Task: estimate the r2SCAN with half a core hole result for an O atom (neighbours Ga at 1.95 Å (which has 4 O), Zn at 1.98 Å (4 O), In at 2.14 Å (5 O), In at 2.27 Å (6 O)) in a-In–Ga–Zn–O with cation ratio In:Ga:Zn = 5:1:6 (undefected host, quenched structure no. 6, broadening width 1 eV, energies corrected to reproduce the experimental peak in ZnO) (remark: such values missed their lab check; a learned potential made the glass).
Answer: O K-edge onset energy (σ = 0.25 Mb) 532.21 eV, normalized first moment of the O K-edge XAS spectrum over 528–548 eV 538.65 eV, O K-edge XAS peak position (1st of 3 peaks) 534.3 eV, energy of the 2nd of 3 peaks in the O K-edge XANES 536.9 eV and O K-edge absorption peak energy (3rd of 3 peaks) 539.3 eV

Task: estimate the LAK with a full core hole on r2SCAN geometries result for an O atom (neighbours In at 2.05 Å (which has 5 O), Zn at 2.16 Å (5 O), In at 2.18 Å (6 O), In at 2.22 Å (6 O)) in amorphous InZnO_x (In/Zn = 1/1) (undefected host, quenched structure no. 6, broadening width 1 eV, energies corrected to reproduce the experimental peak in ZnO) (remark: such values missed their lab check; a learned potential made the glass).
Answer: O K-edge onset energy (σ = 0.25 Mb) 531.47 eV, normalized first moment of the O K-edge XAS spectrum over 528–548 eV 538.33 eV, O K-edge XAS peak position (1st of 4 peaks) 533.4 eV, energy of the 2nd of 4 peaks in the O K-edge XANES 537.9 eV, O K-edge absorption peak energy (3rd of 4 peaks) 541.0 eV and O K-edge NEXAFS peak position (4th of 4) 546.3 eV